First-principles data

An H atom (neighbours Ga at 1.55 Å (which has 3 O); nearest O at 2.43 and 2.52 Å) at an O vacancy holding one H (charge -1; as H on metal; the missing O was bonded to 2 In and 1 Ga; nearest metals In at 1.9 Å, In at 1.9 Å, Ga at 1.9 Å, In at 3.3 Å and Ga at 3.5 Å) in amorphous ternary oxide containing indium and gallium in a mole ratio of 1 to 2 was studied in LAK on r2SCAN geometries (remark: such values missed their lab check, which had only other elements; a learned potential made the glass; metals trap two of the electrons, and in HSE06 such forms are almost never as stable as charge +1), where its quadrupole coupling C_Q of ²H equals 0.080 MHz and its field-gradient asymmetry η equals 0.04.